{"formula": "the reaction 6 Mo(s) + Si2H6(g) → 2 Mo3Si(s) + 3 H2(g)", "xc": "RPBE//rev-vdW-DF2", "remark": "not checked against measurements", "ΔE_rxn (electronic) [eV]": -2.61, "ΔG_rxn (200 °C, each gas at 1 bar) [eV]": -3.56, "ΔG_rxn (300 °C, each gas at 1 bar) [eV]": -3.74, "ΔG_rxn (400 °C, each gas at 1 bar) [eV]": -3.92}
{"formula": "amorphous indium gallium zinc oxide with an atomic ratio of In:Ga:Zn = 1:1:2", "case": "Ga atom (bonded to 4 O; 3.03 Å from the defect) at an O vacancy (charge +2; the missing O was bonded to 2 In and 2 Zn; nearest metals Zn at 1.7 Å, In at 2.6 Å, Ga at 3.0 Å, Zn at 3.1 Å and Zn at 3.2 Å)", "xc": "DFT (r2SCAN)", "remark": "not checked against measurements; a learned potential made the glass; includes a lasting rearrangement of the glass; without the cell's charged background, about 0.2 eV higher per unit of positive charge; with the core hole its sign may differ", "initial-state chemical shift of the Ga 1s binding energy from its mean in the defect-free film [eV]": -0.05, "initial-state Ga 1s core-level binding energy shift relative to the same atom in the defect-free structure [eV]": 0.22}
{"formula": "SiHI2_ads → SiHI_ads + I_ads on silicon-terminated NbSi2(10-12)", "xc": "rev-vdW-DF2", "remark": "this method missed its lab check; no saddle, as the path falls straight to the products", "energy barrier of the proposed pathway from the adsorbed reactant [eV]": 0.05}
{"formula": "gas-phase reaction CH3C(CH2)NC(CH3)NC(CH3)CH3 → CH3C(CH2)NCNC(CH3)CH3 + CH3", "xc": "PBE0-D3(BJ)", "remark": "not checked against measurements", "heat of reaction, ΔH, at 298 K [kJ/mol]": 322.8, "entropy change on reaction at a temperature of 298 K and a pressure of 1 bar [J/(mol K)]": 184}
{"formula": "Si–Si bond cleavage by water in the Si cluster model SiH2(OH)-SiH2F in the aqueous phase", "case": "3 additional explicit water molecules, pure water, associative mechanism", "xc": "ωB97M-V/SMD//B3LYP-D4", "remark": "this method missed its lab check; the change with temperature is unreliable", "free energy of activation ΔG_act (80 °C, max. rise from reactants or any prior minimum) [kJ/mol]": 109.2, "log10 of the per-bond transition state theory rate in s⁻¹ at 80 °C in pure H2O": -3.3, "free energy of activation ΔG_act (160 °C, max. rise from reactants or any prior minimum) [kJ/mol]": 123.5, "log10 of the per-bond transition state theory rate in s⁻¹ at 160 °C in pure H2O": -1.9}
{"formula": "clean Mo(110) surface", "case": "reaction SiH3(NiPr2) → SiH3* + NiPr2* (SiH3(NiPr2) = (diisopropylamino)silane), 1.12 nm² surface unit cell, gas-phase pressure of 10 Pa", "xc": "transition-state theory on optB88-vdW//r²SCAN+rVV10", "remark": "r2SCAN+rVV10 missed its lab check on sticking probabilities; the product can fall back, so it assumes a further step that takes 1 s; with estimated vibrations", "log10 of the net rate per site in s⁻¹ at 150 °C, ignoring competing reactions": -0.8, "log10 of the net rate per site in s⁻¹ at 250 °C, ignoring competing reactions": -0.6, "log10 of the net rate per site in s⁻¹ at 350 °C, ignoring competing reactions": -0.6, "log10 of the net rate per site in s⁻¹ at 450 °C, ignoring competing reactions": -0.5}
{"formula": "amorphous In-Ga-Zn oxide (In:Ga:Zn = 2:3:1)", "case": "O atom (bonded to 1 In, 2 Ga and 1 Zn; 2.72 Å from the defect) at an O vacancy holding one H (charge -1; as H on metal; the missing O was bonded to 1 In and 2 Ga; nearest metals Ga at 1.6 Å, Ga at 2.2 Å, In at 2.5 Å, Ga at 2.7 Å and Ga at 3.5 Å)", "xc": "HSE06 on r²SCAN geometries", "remark": "such values missed their lab check; a learned potential made the glass; it may ionize in a larger cell; metals trap two of the electrons, and in HSE06 such forms are almost never as stable as charge +1", "¹⁷O quadrupole coupling C_Q (eQV_zz/h) [MHz]": 3.95}
{"formula": "amorphous Al2O3 with 7.2×10¹⁴ OH/cm²", "case": "reaction Mo(C6H6)2 → Mo(C6H6)* + C6H6 at a full inhibitor layer of acetic acid (bound by AcOH + OH* → C2H3O2* + H2O; 5.4 per nm²), less one molecule per cell,, 1.11 nm² surface unit cell", "xc": "optB88-vdW//r²SCAN+rVV10", "remark": "not checked against measurements; a lower path may exist; a structure isn't fully relaxed; an unconfirmed saddle; one patch of a glass that a learned potential made; the reference layer relaxed to a lower form; the slab has a lower form", "transition-state energy relative to the separated reactants [eV]": 0.63, "inhibitor-induced shift in transition-state energy (inhibited minus uninhibited surface, each at its best site) [eV]": 0.01}
{"formula": "asymmetric [111] tilt grain boundary in fcc Rh with misorientation angle 25.9° and boundary planes (-9 16 -7)/(-1 1 0)", "xc": "RPBE", "remark": "not checked against measurements", "GBE [J/m²]": 1.48}
{"formula": "interstitially incorporated O2 molecule in amorphous InGaZnO4 prepared by melt quenching at 3 K/ps", "case": "site: beside a void, form at q = 0: triplet O2, metal bonds: none on either O", "xc": "DFT (r2SCAN)", "remark": "a learned potential made the glass; not checked against measurements, and a related check on crystals missed; one site in one model", "transition level ε(0/2−) measured down from the CBM [eV]": 0.28, "transition level ε(0/−) measured down from the CBM [eV]": 0.36, "transition level ε(−/2−) measured down from the CBM [eV]": 0.19}
{"formula": "isolated Al adatom on Pt(111)", "xc": "r²SCAN+rVV10", "remark": "this method missed its lab check on metal adatoms; the program warned about an electronic state", "adatom binding energy relative to the free atom (negative = bound) [eV]": -5.277}
{"formula": "amorphous ternary oxide containing indium and gallium in a mole ratio of 3 to 1", "case": "O atom (bonded to 1 In and 2 Ga; 3.44 Å from the defect) at an O vacancy holding one H (charge -1; as H on metal; the missing O was bonded to 1 In and 2 Ga; nearest metals Ga at 1.7 Å, Ga at 1.9 Å, In at 2.0 Å, In at 3.2 Å and Ga at 3.2 Å)", "xc": "DFT (r2SCAN)", "remark": "not checked against measurements; a learned potential made the glass; it may ionize in a larger cell; metals trap two of the electrons, and in HSE06 such forms are almost never as stable as charge +1; without the cell's charged background, about 0.2 eV higher per unit of positive charge; with the core hole its sign may differ", "initial-state chemical shift of the O 1s binding energy from its mean in the defect-free film [eV]": -0.38, "initial-state O 1s core-level binding energy shift relative to the same atom in the defect-free structure [eV]": -0.08}
{"formula": "vanadium on Mo's site beside a vacancy of Se in free-standing monolayer 2H-MoSe2", "xc": "dielectric-dependent range-separated hybrid r²SCAN", "remark": "such values missed their lab check", "transition level ε(+/0) measured from the VBM [eV]": 0.17, "donor ionization energy (+/0) [eV]": 2.27, "defect level ε(+1/0) with respect to the vacuum level [eV]": -5.82, "acceptor ionization energy (0/−) [eV]": 1.04, "transition level ε(0/−) measured down from the CBM [eV]": 1.39, "defect level ε(0/-1) with respect to the vacuum level [eV]": -4.94}
{"formula": "diamond-cubic Ge (Fd-3m) with 3.12% of its atoms replaced by N (1.4×10²¹ cm⁻³)", "case": "periodic neutral impurities, r2SCAN lattice of the undoped host, spin-orbit coupling neglected, conduction band minimum taken at the L point", "xc": "TASK on r²SCAN geometries", "remark": "not checked against measurements", "calculated mean in-gap impurity-band position ⟨E_IB⟩ − E_VBM [eV]": 0.55, "calculated E_bottom(in-gap impurity band) − E_V [eV]": -0.13, "calculated upper edge of the dopant-induced band in the gap with respect to the valence-band maximum [eV]": 0.84, "in-gap impurity band (IB) occupancy [%]": 50, "proportion of the impurity-induced gap states residing on nitrogen [%]": 11, "contribution of the atoms neighboring N to the in-gap impurity band [%]": 31}
{"formula": "Si", "case": "substitutional chromium (Cr_Si), charge 0, spin 1, about Td symmetry, nucleus: Si with 4 Si at 2.35 to 2.36 Å, 5.95 Å from the atom with the most spin, mean of 12 alike", "xc": "PBEsol on HSE06 geometries", "remark": "may be spin-contaminated", "site spin magnetisation (Voronoi-cell integration) [electrons]": -0.009}
{"formula": "wurtzite AlN with Mg on 16.7% of the cation sites and Sn on 16.7% of the cation sites", "case": "stress-free, one quasi-random Al32Mg8Sn8N48 cell, single domain", "xc": "DFT-LDA", "remark": "not checked against measurements", "C11 [GPa]": 322, "C12 [GPa]": 128, "C13 [GPa]": 104, "C33 [GPa]": 302, "C44 [GPa]": 91}
{"formula": "4H-SiC", "sg": "P63mc", "case": "interstitial Ti, net spin 1 μB at charge +3 and 2 μB at charge +2", "xc": "DD-r²SCAN", "transition level ε(3+/2+) measured from the VBM [eV]": 0.79, "transition level ε(3+/2+) measured down from the CBM [eV]": 2.71}
{"formula": "gas-phase reaction GeH(OH)3⁻ → GeH(OH)2⁻ + OH", "xc": "ωB97M-V//ωB97X-D3(BJ)", "remark": "not checked against measurements; the ion is at best metastable", "fragmentation energy at 0 K [eV]": 2.23}
{"formula": "isolated neutral Si–Ba atom pair", "case": "lowest electronic state found, head-on collision, vs. center-of-mass energy", "xc": "scalar-relativistic LDA", "remark": "not checked against measurements", "closest-approach distance at 1 eV [Å]": 1.980, "closest-approach distance at 3 eV [Å]": 1.866, "closest-approach distance at 10 eV [Å]": 1.659, "closest-approach distance at 30 eV [Å]": 1.416, "closest-approach distance at 100 eV [Å]": 1.111, "closest-approach distance at 300 eV [Å]": 0.812}
{"formula": "OH-covered amorphous SiO2 (4.1 nm⁻²)", "case": "etch step (*O)3Si(OH) + SF4(g) → (*O)3SiF + SF3(OH)(g) (SF4 replacing OH), reactant-state bonds at one Si centre: r(Si–O) = 1.59/1.61/1.64/1.65 Å, cell area = 1.45 nm²", "xc": "ωB97M-V//r²SCAN+rVV10", "remark": "r2SCAN+rVV10 missed its lab check on barriers; one patch of a glass that a learned potential made; one site of one small amorphous model; the surface is metastable, as it has a lower form", "barrier height measured from the adsorbed state [eV]": 1.18, "transition-state energy relative to the separated reactants [eV]": 0.71, "reverse activation energy from the adsorbed products [eV]": 1.31}
{"formula": "a Si dangling bond (backed by three Si) with added F near the interface of SiO2 on Si(001)", "case": "0.8 Å into the Si from interface 2", "xc": "HISS", "remark": "one site in one model; the site was built around H, so may be tight; a lower structure may be missing; not checked against measurements", "ΔE_pass (molecular F2 reference, E_F at Si midgap, negative if exothermic) [eV]": -5.02, "passivation energy with HF, releasing 1/2 H2 (negative if exothermic, Fermi level at Si midgap) [eV]": -1.97}
{"formula": "MoS2 + O⁻ channel of DEA to gaseous MoOS2", "xc": "PBE0-D3(BJ)//ωB97X-D3(BJ)", "remark": "not checked against measurements", "thermochemical onset at 0 K [eV]": 4.27}
{"formula": "gas-phase reaction [In(CF3)3]2 → 2 In(CF3)3", "xc": "a collision-limit estimate on r²SCAN-D4//PBE0-D3(BJ)", "remark": "not checked against measurements; the dimer is a loose pair", "upper-bound log10 k(p→∞) at 200 °C, with k in s⁻¹": 12.9}
{"formula": "wurtzite GaN", "sg": "P63mc", "case": "Mn on Ga's site, in its lowest form at each charge", "xc": "DFT (r2SCAN)", "remark": "not checked against measurements", "min eig(P_ij), elastic dipole tensor, q = -1, E_F − E_VBM = 0 (positive for expansion) [eV]": 3.8, "middle principal elastic dipole moment at charge -1, Fermi level at VBM (sign convention: positive expands the crystal) [eV]": 3.8, "largest principal elastic dipole component, q = -1, Fermi level referenced to and set at the VBM (positive sign for lattice dilation) [eV]": 6.7}
{"formula": "the 180° domain wall on (11-20) in wurtzite CuBr", "case": "the armchair inversion boundary, at +3% biaxial strain across the polar axis", "xc": "r²SCAN+rVV10", "remark": "not checked against measurements; small changes of the gap are unreliable", "calculated band gap E_g (of a single domain, on the supercell's k-mesh) [eV]": 0.87, "calculated band gap E_g (with the walls, on the supercell's k-mesh) [eV]": 0.90, "valence-band edge shift with respect to the single domain [eV]": -0.06, "CBM shift with respect to the single domain [eV]": -0.03}
{"formula": "Ta3N5", "sg": "No. 63", "case": "tantalum-site ruthenium (Ru_Ta), site 8f (6 × N, mean bond length 2.09 Å)", "xc": "G₀W₀@r²SCAN + r²SCAN relaxation energies", "remark": "less sure for a partly filled d or f shell; a charge may not be stable; not converged with the cell's size; not checked against measurements", "transition level ε(2−/3−) measured from the VBM [eV]": 2.09}
{"formula": "C-type Y2O3", "case": "nitrogen–vacancy defect pair (N_O–Va_Y), charge-state-specific ground-state geometry", "xc": "DFT (r2SCAN)", "remark": "not checked against measurements", "transition level ε(2+/+) measured from the VBM [eV]": 1.35, "pressure coefficient of the (+2/+1) transition level relative to the valence band maximum [meV/GPa]": -22, "pressure coefficient of the (+2/+1) transition level relative to the conduction band, as depth below the CBM [meV/GPa]": 49}
{"formula": "Zr3O", "sg": "No. 167", "case": "r²SCAN geometry", "xc": "r²SCAN + Boltzmann transport with a constant mean free path", "remark": "this method missed its lab check; a component's sign depends on the scattering that is assumed; the bands' parts of the mean Hall coefficient nearly cancel, so unequal scattering could change even its sign; so anisotropic that a polycrystal's value can lie far from the mean", "weak-field ordinary Hall coefficient at 295 K with the magnetic field along the a axis [×10⁻¹⁰ m³/C]": -6.53, "low-field ordinary Hall coefficient R_H at 295 K for B ∥ c [×10⁻¹⁰ m³/C]": -1.05, "direction-averaged ordinary low-field Hall coefficient R_H at 295 K (negative for electrons) [×10⁻¹⁰ m³/C]": -4.70}
{"formula": "adsorbed AlBrCl2 on the Al-terminated γ-TiAl(110) surface", "xc": "detailed balance with unit sticking on r²SCAN+rVV10//rev-vdW-DF2", "remark": "the same calculation in rev-vdW-DF2 missed its lab check on binding energies; the slab's lower magnetic state isn't used", "lg(k_des/s⁻¹) at T = 200 °C": -5.2, "lg(k_des/s⁻¹) at T = 300 °C": -1.3, "lg(k_des/s⁻¹) at T = 400 °C": 1.3}
{"formula": "SiH2I2 adsorbed on Co/Si-terminated CoSi(100)", "xc": "rev-vdW-DF2", "remark": "an adsorbate has partly split; some starts fell apart, so it may be short-lived", "change in zero-point energy upon adsorption [eV]": -0.03, "sum of net atomic Bader charges over the adsorbate [e]": -0.17, "work function change upon adsorption at one adsorbate per 1.17 nm² [eV]": -0.08, "highest-frequency harmonic mode of the adsorbate [cm⁻¹]": 2118}
{"formula": "atomic O adsorbed on bare Ge(111), with adatoms and rest atoms (2×2)", "case": "coverage 0.60 per nm²", "xc": "r²SCAN+rVV10", "adsorbate charge state from Bader charge analysis (net charge, electron gain negative) [e]": -1.23, "adsorption-induced change in vacuum level, ΔE_vac [eV]": 0.05, "magnitude of the net Hirshfeld spin moment on the adsorbate [Bohr magnetons]": 0.00}
{"formula": "the Al adatom on Al-terminated D022 Al3Hf(112)", "case": "top atoms shifted to the lowest form found in the cut's own cell", "xc": "DFT (r2SCAN)", "remark": "not checked against measurements; uses lower magnetic states in which it wasn't relaxed", "Vineyard frequency prefactor, [11-1] crossing hop [THz]": 14, "magnitude of the imaginary mode frequency at the saddle point for the hop across [11-1] [THz]": 1.8}